Compound & Functional & Distance to the nearest Pt atom (at the easiest hop's saddle) [Å] & Height above the clean surface's outermost atom (at the easiest hop's saddle) [Å] & Bader charge (at the easiest hop's saddle) [e] & Magnitude of its Hirshfeld spin moment (at the easiest hop's saddle) [μB] \\
\hline
lone Cu atom adsorbed on Pt(111) with both in-plane lattice constants expanded by 1.5% & DFT (PBEsol) & 2.40 & 1.80 & 0.33 & 0.00 \\